First-principles data

Nb2In5 intermetallic [P4/mbm], (100) face, 15.0 Å slab
functional: r2SCAN
density of states within about 0.2 eV of the Fermi level: 0.634 states/eV per atom